Computed values

With HSE06, we obtain for GaAlPBi in Pmm2 (on the lattice of GaAlPSb) a calculated smallest direct gap of 0.543 eV.
With PBEsol, we obtain for Sc2PbSnO6 in R3 (+1% biaxial strain in the (0001) plane) a calculated smallest direct gap of 2.228 eV.